First-principles data

rVV10 run on Ga3In5Te3Se5 (P1, #1), neutral Se vacancy (site 2 of 5), 32-atom supercell, elemental reference states finished: ΔEf = 2.2 eV
MS-PBEl run on BiPd4Pt4 (I4/mmm, #139), (1 1 0) facet, 12.0 Å thick film finished: near-Fermi-level density of states (DOS, window half-width ≈ 0.2 eV) = 1.122 states/eV per atom
DFT-HSE06 run on LaRbSiC4N8 (I-4, #82) finished: unit-cell parameter a = 8.537 Å, c = 6.889 Å
DFT-PBEsol run on Sn2RuZr6 (P-62m, #189) finished: near-Fermi-level density of states (DOS, window half-width ≈ 0.4 eV) = 0.990 states/eV per atom
DFT-r2SCAN run on CoLa2Si2 (C2/m, #12) finished: volumetric mass density = 5.861 g/cm3, average nearest-neighbor distance = 2.626 Å, unit-cell parameter a = 11.13 Å, b = 4.157 Å, c = 10.83 Å, cell angle beta (conventional cell) = 117.4 °
DFT-PBEsol run on Al2CuRh3 (P4/mmm, #123), neutral Al vacancy, 24-atom supercell, elemental reference states finished: ΔEf = 4.3 eV
HSEsol run on SnHgS2 (P-1) finished: calculated electronic band gap = 0.0 eV
DFT-PBEsol run on Al2Ga3P4Sb (R3m, #160) (remark: without LO-TO splitting) finished: highest-frequency Γ mode without LO–TO splitting = 436 cm⁻¹
DFT (LDA) run on Al4GaN5 (Cm, #8), neutral F in an interstitial position, 50-atom simulation cell (remark: doubtful) finished: total magnetic moment per cell = 0.082 μ_B, maximum spin magnetic moment on a single atom = 0.007 μ_B
EAM (force field) run on Ag7Pt3 (Pmm2, #25), (1 1 0) facet, 6.9 Å thick film finished: surface energy σ = 1.3 J/m2
rVV10+SOC run on CrSeBr (P3m1, #156), freestanding sheet, thickness of 2 layers finished: magnetic moment per atom = 1.0 μB per atom
r2SCAN+SOC run on ZnRu6Si5 (C2/m, #12), neutral antisite Zn on the Ru sublattice (next to 6 Ru, 6 Si and 2 Zn), 24-atom supercell, elemental reference states (remark: doubtful: it includes the strain energy of another functional's geometry) finished: ΔEf = 2.3 eV
MACE-MPA-0 (machine-learned potential) run on CoRuY2 (P4/mmm, #123), Mn substitutional on Co, on 1 of 8 sublattice sites finished: energy of substitution = 0.4 eV
PBEsol+DMFT run on CoFe6, thin (11-20)-oriented layer, ~10 Å thick ({321} of the parent cubic lattice) finished: largest long-lived d-shell local moment in the paramagnetic state = 2.528 μ_B, largest equal-time local magnetic moment of any d shell = 2.753 μ_B
DFT-r2SCAN run on TaHfN (P4/nmm, #129), (1 0 0) facet, 4.9 Å thick film finished: surface energy σ = 2.7 J/m2
r2SCAN+rVV10 run on La3NiAlS7 (P63), P substituting for S (site 3 of 3), 1 in 28 (remark: not the ground state) finished: total magnetic moment per cell = 9 μ_B, maximum spin magnetic moment on a single atom = 1.419 μ_B